{"compound": "WCo", "space_group": "P63/mmc", "method": "PBEsol", "energy of formation [eV/atom]": -0.04}
{"compound": "D0a TaNi₃", "method": "r2SCAN", "energy of formation [eV/atom]": -0.34}